Simulation summary

We ran N12-SX on a neutral magnesium vacancy (site 6 of 6) in anhydrous phase B-type Mg14Ge5O24 (supercell size: 86 atoms) and found that its theoretical width of the largest electronic gap close to EF is 4.030 eV, its theoretical HOMO-LUMO energy gap ΔEHL is 0.893 eV, its net spin magnetisation per cell is 2 μ_B and its maximum site-projected spin moment is 0.639 μ_B.

We ran SevenNet-l3i5 (machine-learned potential) on a neutral tellurium vacancy (site 4 of 6) in CdHg5Te6 [P3m1, no. 156] (36 atoms per supercell, pure elements as reference) and found that its energy of formation is 1.2 eV.

We ran r2SCAN+SOC on Zr6CuTe2(10-10) [P-62m, no. 189] (19.7 Å slab) (remark: doubtful: it includes the strain energy of another functional's geometry) and found that its surface energy γ is 1.4 J/m^2.

We ran DFT-PBEsol on the (0001) surface of VRh3 [P63/mmc] (8.5 Å film) and found that its surface energy γ is 2.7 J/m^2.

We ran DFT-r2SCAN on ScGa2AlO6(001) [C2/c, no. 15] (10.3 Å slab) and found that its ionisation energy is 6.8 eV.

We ran optPBE-vdW on LaCrCl3F3 [Fmm2, no. 42] and found that its theoretical bandgap energy is 1.6 eV.

We ran HISS on a neutral yttrium vacancy (next to 7 Ag and 1 Ga) in Y4Ag3Ga [R-3m, no. 166] (supercell size: 32 atoms) and found that its density of electronic states g(E) within roughly 0.4 eV on either side of the Fermi level is 0.539 states/eV per atom.

When a neutral aluminum-on-copper antisite defect (next to 3 Al, 1 Co, 3 Cu and 4 Hf) in Hf2CoCu3Al2 [P3m1, no. 156] (32 atoms per supercell, pure elements as reference) is calculated with optB88-vdW (remark: doubtful: it includes the strain energy of another functional's geometry), the energy of formation is 0.0 eV.

When the (100) surface of YTaO4 [I41md] (10.4 Å film) is calculated with vdW-DF-cx, the ionisation energy is 6.5 eV.

We ran DFT-PBEsol on a germanium atom occupying a tin lattice site in Rh2In2Sn [P4/mbm, no. 127] (1-in-6 replacement) and found that its ΔE_sub is 0.2 eV.

When In2PAs(110) [Pca21, no. 29] (10.3 Å slab) is calculated with HISS (remark: doubtful: it includes the strain energy of another functional's geometry), the surface energy γ is 0.8 J/m^2.

When an aluminum atom occupying an indium lattice site (next to 8 Ag and 4 In) in Ag5In3 [Cmmm, no. 65] (1-in-12 replacement) is calculated with DFT-PBEsol, the density of electronic states g(E) within roughly 0.4 eV on either side of the Fermi level is 0.303 states/eV per atom.

When Y4IrIn [F-43m, no. 216] is calculated with r2SCAN+rVV10, the enthalpy of formation is -0.7 eV per atom.

When a zinc atom occupying a platinum lattice site (4-fold site) in Pd3Pt2NiGe3 [Pm, no. 6] (1-in-8 replacement) is calculated with TM (remark: doubtful: it includes the strain energy of another functional's geometry), the ΔE_sub is 0.8 eV.

When Co2Pt3Ni(0001) [P-3m1, no. 164] (6.4 Å slab) is calculated with PBEsol+SOC, the net magnetization is 0.9 μB per atom.

When NiAlP [F-43m, no. 216] is calculated with PBEsol+DMFT, the largest persistent d-electron local moment in the paramagnet is 0.000 μ_B, the instantaneous d-shell moment (maximum over sites) is 0.937 μ_B and the quasiparticle mass renormalization is 1.074.